Task: estimate the DFT (PBE) result for IrPt3Si4 (Pm) (uniaxial strain ∥ [001]: -3%).
Answer: density of states within about 0.2 eV of the Fermi level 0.232 states/eV per atom, energy relative to the unstrained cell 9.325 meV/atom and uniaxial stress, positive in tension -6.487 GPa

Q: What does PW91 give for NiRh2Al5 (Pmm2)?
A: The density of states within about 0.2 eV of the Fermi level is 0.391 states/eV per atom.

Q: What does DFT (PBEsol) give for Ag2InSb (Pmma)?
A: The density of states within about 0.2 eV of the Fermi level is 0.383 states/eV per atom.

Q: What does DFT (PBEsol) give for a sheet of NbSSe (-1.5% biaxial strain in its plane)?
A: The density of states within about 0.2 eV of the Fermi level is 0.871 states/eV per atom, the energy relative to the unstrained cell is 7.009 meV/atom and the mean in-plane stress, positive in tension is -2.203 N/m.